DFT results

- wurtzite GaN, Ga-site Tc, charge +2, spin 1, about C3v symmetry, nucleus: Ga with 4 N at 1.93 to 2.03 Å, 3.26 Å from the atom with the most spin, mean of 3 alike: DD-PBE0 on HSE06 geometries ⁶⁹Ga nuclear quadrupole coupling eQV_zz/h 27.0 MHz, ∫(ρ↑ − ρ↓) dV over the atom's Voronoi cell 0.012 electrons